First-principles data

Compound  Symmetry  Case  Theory  Remark  Result
CoGeTe  Pbca  neutral Ge vacancy, 24-atom cell  PBEsol+SOC  doubtful: the moment doesn't fit the electron count, so bands are partly filled on this k-mesh  total spin moment per cell 1.693 μB; largest on-site spin moment 0.743 μB; largest orbital moment magnitude on any atom 0.057 μB
K2YSbTe4  P2/m  neutral Y vacancy, 32-atom cell  r2SCAN meta-GGA  doubtful: the moment doesn't fit the electron count, so bands are partly filled on this k-mesh  total spin moment per cell 2.861 μB; largest on-site spin moment 0.169 μB
LiSrP  #194  neutral vacant P site (Va_P), 24-atom simulation cell  DFT-LDA  doubtful  total spin moment per cell 0.002 μB; largest on-site spin moment 0.000 μB
LiScPb₂O₆  #146  In-on-Pb substitution (In_Pb) (site 1 of 2), 7.14% In substitution  DFT (PBEsol)  -  total spin moment per cell 1 μB; largest on-site spin moment 0.104 μB
Sc2IrBiO8  Cmmm  neutral O vacancy (next to 1 Bi, 1 Ir and 1 Sc), 24-atom cell  optB88-vdW  not the ground state; doubtful: the moment doesn't fit the electron count, so bands are partly filled on this k-mesh  total spin moment per cell 3.807 μB; largest on-site spin moment 0.959 μB
pinchite (Hg₅O₄Cl₂)  -  neutral vacant Hg site (Va_Hg) (site 1 of 3), 44-atom simulation cell  r2SCAN meta-GGA  -  total spin moment per cell 1.998 μB; largest on-site spin moment 0.191 μB
Heusler MnCo₂Ge  -  Ni-on-Co substitution (Ni_Co), 1 out of 16  DFT (PBEsol)  doubtful: the smearing may have much effect on the result  total spin moment per cell 40.82 μB
CaCrF₆  #148  Bi-on-Ca substitution (Bi_Ca), 1 out of 4  EV93  doubtful: the moment doesn't fit the electron count, so bands are partly filled on this k-mesh  total spin moment per cell 4.74 μB; largest on-site spin moment 2.190 μB